Computed values

Formula  Space group  System  Theory  Result
Zr5CuSn3  P63/mcm, No. 193  -3% uniaxial strain along [11-20]  GGA-PBEsol  volume 20.2 Å³ per atom
SbMnSe3  C2/m, No. 12  -  r²SCAN  net magnetic moment 0.00 μB per atom